First-principles data

Within HSE, Au$_\text{i}$ in m-ZrO$_2$ (atoms exchanged with reservoirs of the pure elements) (remark: a lower state may be missing; not checked against measurements) is found to have a defect formation enthalpy with the Fermi energy at midgap of 5.26 eV, a q minimizing the formation energy E$_f$(q) at E$_F$ = E$_g$/2 above the VBM of 1 e, a defect formation energy ΔH$_D$,q (q = +3, E$_F$ = E$_V$) of -1.88 eV, a defect formation energy ΔH$_D$,q (q = +1, E$_F$ = E$_V$) of 2.63 eV and a defect formation energy ΔH$_D$,q (q = -1, E$_F$ = E$_V$) of 10.21 eV.